Fe2TlS2 (I4/mmm), (100) surface, 5.4 Å film by BEEF-vdW (remark: doubtful) → work function φ 4.28 eV
Sr$_6$Pt$_2$Pd, (10-10)-cut slab, about 13 Å thick (on the ordered crystal's own axes), with Cu for the outermost Pt by r2SCAN → work function φ 2.68 eV
Ba$_2$Cu$_6$P$_3$ (P-62m), (10-10)-oriented surface, 6.7 Å film by r2SCAN+SOC → work function φ 2.37 eV
TbRu2P2 (I4/mmm), (100) surface, 6.0 Å film by r2SCAN → work function φ 4.09 eV
Hf$_4$RuZn$_3$ (P4/mmm), (110)-oriented surface, 11.5 Å film by HSE06 → work function φ 4.43 eV
FePd$_2$Cu, (100)-cut slab, about 8 Å thick ({110} on the underlying tetragonal axes), with Zn for the outermost Cu by PBEsol → work function φ 4.77 eV
IrRh$_2$NiAl$_4$ (R-3m), (10-10)-oriented surface, 3.6 Å film by HISS → work function φ 4.52 eV
MoReS$_3$Se (Cm), isolated sheet, 1 layer by optB88-vdW (remark: doubtful) → work function φ 4.20 eV
V$_8$Au (I4/mmm), (110)-oriented surface, 12.5 Å film by rev-vdW-DF2 → work function φ 4.74 eV
Sc$_3$Se (Cmcm), (001)-oriented surface, 12.7 Å film by LDA → work function φ 3.20 eV
NiTeS2 (R-3m), (11-20) surface, 3.4 Å film by HSE06 → work function φ 5.64 eV
SrRhGa$_3$ (I4mm), (100)-oriented surface, 8.7 Å film by rev-vdW-DF2 → work function φ 3.53 eV
VW$_3$Cr$_4$ (P4/mmm), (110)-oriented surface, 4.2 Å film by r2SCAN+rVV10 → work function φ 4.80 eV
YRuSn$_3$ (I4mm), (100)-oriented surface, 7.0 Å film by LDA (remark: doubtful: the cell's symmetry or starting geometry may have kept it from a lower structure) → work function φ 4.44 eV
alpha-Sr$_2$VO$_4$ (I4/mmm), (100)-oriented surface, 9.4 Å film by vdW-DF → work function φ 2.26 eV
Li$_8$Pb$_3$ (C2/m), (110)-oriented surface, 4.0 Å film by HSE06 → work function φ 3.00 eV
CaAu$_2$AgAl$_2$ (P-3m1), (11-20)-oriented surface, 8.9 Å film by TM → work function φ 4.15 eV
BaCa$_2$Mg (P4/mmm), (110)-oriented surface, 11.1 Å film by r2SCAN → work function φ 2.61 eV
Y$_3$Sc$_2$ (R-3m), (11-20)-oriented surface, 6.8 Å film by r2SCAN+SOC → work function φ 3.09 eV
Sc6In2N (Fm-3m), (111) surface, 5.1 Å film by HSE06 → work function φ 4.08 eV
Sr$_2$Ag (I4/mcm), (101)-oriented surface, 7.9 Å film by v2-sregTM → work function φ 2.64 eV
Hf4FeGa (P4/mcc), (110) surface, 9.0 Å film by HSE06 → work function φ 3.21 eV
Ir$_6$Al$_2$B (Fm-3m), (111)-oriented surface, 9.1 Å film by rMS-RPBEl → work function φ 5.34 eV
Mg2Sc6O (Fm-3m), (111) surface, 20.8 Å film by HSE06 → work function φ 3.90 eV
Ti$_2$C (Pnma), (100)-oriented surface, 19.8 Å film by HSE06 → work function φ 2.48 eV
PdAu$_4$Ag$_3$ (I4/mmm), (100)-oriented surface, 4.0 Å film by HSE06 (remark: doubtful) → work function φ 4.79 eV
YbAg$_2$Si$_2$ (I4/mmm), (100)-oriented surface, 8.3 Å film by HISS (remark: doubtful) → work function φ 4.04 eV
FePd$_4$ (I4/m), (110)-oriented surface, 4.3 Å film by r2SCAN → work function φ 4.73 eV
Hf$_2$Ti$_4$In$_2$C (I4/mmm), (101)-oriented surface, 14.7 Å film by r2SCAN → work function φ 4.34 eV
AgCu (P2$_1$/m), (001)-oriented surface, 17.9 Å film by PBEsol → work function φ 4.47 eV
CuAl4 (R-3m), (11-20) surface, 11.2 Å film by PBEsol → work function φ 4.23 eV
Bi$_5$Se$_8$ (F-43m), (001)-oriented surface, 17.9 Å film by HISS → work function φ 5.50 eV